Within r²SCAN, a Zn atom (bonded to 4 O; 2.31 Å from the defect) at an O vacancy (charge +2; the missing O was bonded to 1 In and 3 Zn; nearest metals Zn at 2.0 Å, Zn at 2.3 Å, In at 2.6 Å, Zn at 2.7 Å and Zn at 3.3 Å) in amorphous InZnO_x (In/Zn = 1/3) (remark: not checked against measurements; a learned potential made the glass; without the cell's charged background, about 0.2 eV higher per unit of positive charge; with the core hole its sign may differ) is found to have an initial-state Zn 1s binding-energy shift (relative to its element's mean in the defect-free film) of 0.53 eV and an initial-state Zn 1s binding-energy shift (relative to the same atom without the defect) of 0.40 eV. An O atom (bonded to 1 In and 2 Ga at 1.83 to 2.11 Å) in amorphous In-Ga-Zn oxide (In:Ga:Zn = 1:1:2) (defect-free, quenched sample 4) was studied in r2SCAN with semicore states (remark: such values missed their lab check; a learned potential made the glass), where its quadrupole coupling C_Q of ¹⁷O equals 6.16 MHz. Within HSE06 (partly with r2SCAN force constants) + T-matrix and Boltzmann transport, Ba on Al's site in alpha-Al2O3 [R-3c] (charge -1, Ba relaxed off the site, no free-carrier scattering, 1e20 defects/cm³, averaged over directions) (remark: the same calculation in r2SCAN missed its lab check on dopants that give free carriers) is found to have a lattice thermal conductivity at 300 K (with only the defect's mass change) of 28.0 W/(m K). COH adsorbed on the Rh (211) facet was studied in optB88-vdW//rev-vdW-DF2 (remark: the same calculation in rev-vdW-DF2 missed its lab check), where its formation energy (against CH4(g), H2O(g) and H2(g)) equals 0.95 eV. The twin lamella three spacings thick on (111) in CdS [F-43m] (both faces together, repeated every 51 Å) was studied in HSE06 on r2SCAN geometries (remark: not checked against measurements; a shift away from the gap comes only from the repetition), where its calculated band gap narrowing equals -0.005 eV, its valence band edge relative to the perfect crystal's equals 0.005 eV and its conduction band edge relative to the perfect crystal's equals 0.010 eV. Within RPBE, Si_Sc in cubic scandium trialuminide [Pm-3m, #221] (remark: not checked against measurements) is found to have a formation energy relative to that of Si's most stable site (extreme Al-rich limit, where a native defect costs no energy) of 0.36 eV, a formation energy relative to that of Si's most stable site (extreme Sc-rich limit, where a native defect costs no energy) of 3.33 eV and a formation energy relative to that of Si's most stable site (chemical potentials midway between their two extremes) of 1.84 eV. Within GGA-PBEsol, S substituting for Si at the (112)[1-10] Σ3 symmetric tilt grain boundary in fluorite-type CoSi2 (1 solute atom per 1.04 nm²) (remark: not checked against measurements; the fracture surfaces are metastable) is found to have a Rice-Wang change in the work of separation per solute atom (negative if embrittling) (solute left where the cleavage finds it) of -1.27 eV. Within harmonic transition-state theory on optB88-vdW//rev-vdW-DF2, the transfer of one H atom from adsorbed cyclo[CH2CHCHCHCHCH] to the Ru(10-15) surface to leave adsorbed C6H6 (remark: the same calculation in rev-vdW-DF2 missed its lab check on barriers) is found to have a log10 of the forward rate constant in s⁻¹ (200 °C) of 9.5, a log10 of the forward rate constant in s⁻¹ (300 °C) of 10.0, a log10 of the forward rate constant in s⁻¹ (400 °C) of 10.5 and a log10 of the backward rate constant in s⁻¹ (300 °C, per site at unit coverages) of 4.3. Randomly placed Nb atoms on Si sites in NbSi2 [P6222] (3.2 per 100 lattice sites, or 5% of the Si sites) was studied in r2SCAN on PBEsol geometries, where its rough share of the projected density of states at the Fermi level (on Nb) equals 86 % and its rough share of the projected density of states at the Fermi level (on Si) equals 14 %. The initial uptake of (1-ethyl-1,4-cyclohexadiene)(ethylbenzene)ruthenium after the inhibitor butanethiol (100 Pa; a layer with a one-molecule gap in each cell wherever it stays) on bare TiN(100) versus amorphous SiO2 with 4.1 OH per nm² (precursor pressure of 10 Pa) was studied in transition-state theory on optB88-vdW//r2SCAN+rVV10 (no better than guessing on published processes) (remark: r2SCAN+rVV10 missed its lab check on sticking probabilities; first steps on ideal surfaces, not a film's selectivity; one patch of a glass that a learned potential made; the reference surface relaxed to a lower form; the slab has a lower form; this approach missed its lab check on selectivity; uptake on SiO2 is rough; uptake on TiN(100) may be too low), where its log10 of the uptake rate on TiN(100) over that on SiO2 (150 °C) equals -47.5. Within r2SCAN ΔSCF on r2SCAN+rVV10 geometries, an O atom (bonded to H and C, and to Ti of the surface) of intact adsorbed MeOH on bare TiN(100) surface (adsorbate coverage of 0.86 per nm²) (remark: not checked against measurements) is found to have a core-level O 1s binding-energy shift (relative to O bonded to H and C in gaseous MeOH, after adding the adsorbate-free surface's work function) of -1.94 eV, an initial-state part of the O 1s shift (relative to O bonded to H and C in gaseous MeOH, after adding the adsorbate-free surface's work function) of 1.35 eV and a final-state (screening) part of the O 1s shift (relative to O bonded to H and C in gaseous MeOH, after adding the adsorbate-free surface's work function) of -3.29 eV. Within r2SCAN+rVV10, NH2 adsorbed on amorphous SiO2 with 2.1 OSiMe3 and 2.1 OH per nm² (coverage 0.69 per nm², intact) (remark: not checked against measurements; distant slab atoms move, so it may depend on the cell's size; one small patch, and a learned potential made the glass; the surface is metastable, as it has a lower form; at best metastable, as a reacted form is lower in r2SCAN+rVV10) is found to have an adsorption energy (negative if bound) of -0.62 eV. Within RPBE//rev-vdW-DF2, *CH3CH2CH2C → *CH3CH2CHC + *H on RuAl(100) (Al-terminated) (remark: not checked against measurements) is found to have a reaction energy (each species adsorbed separately) of 0.06 eV. gaseous Nb(NtBu)Br3 (name: tribromo(tert-butylimido)niobium) was studied in ωB97M-V without VV10//ωB97X-D3(BJ) (remark: not checked against measurements), where its mean static electronic polarizability equals 24.8 Å³. An O atom (bonded to 1 In, 1 Ga and 1 Zn; 3.08 Å from the defect) at interstitial H (charge +1; as a hydroxyl; nearest metals Ga at 2.4 Å, In at 2.7 Å, Ga at 2.8 Å, Zn at 2.9 Å and Ga at 2.9 Å) in amorphous InGaZnO4 of low density (5.53 g/cm³) was studied in r²SCAN (remark: such values missed their lab check; a learned potential made the glass), where its quadrupole coupling C_Q of ¹⁷O equals 5.10 MHz and its field-gradient asymmetry η equals 0.46. Within HSE, Mn_Ta in B-tantalum pentoxide is found to have a distance from the Mn atom to its nearest neighbour, O (charge -1) of 1.78 Å, a displacement of the Mn atom from the lattice site (charge -1) of 0.14 Å, a distance from the Mn atom to its nearest neighbour, O (charge -2) of 1.82 Å, a displacement of the Mn atom from the lattice site (charge -2) of 0.10 Å, a distance from the Mn atom to its nearest neighbour, O (charge -3) of 2.01 Å and a displacement of the Mn atom from the lattice site (charge -3) of 0.05 Å.